monoclinic Ca4DyO10B3 (Cm, no. 8) by r2SCAN meta-GGA → mean Ca on-site force constant 143 N/m, mean Dy on-site force constant 228 N/m, mean B on-site force constant 626 N/m, mean O on-site force constant 291 N/m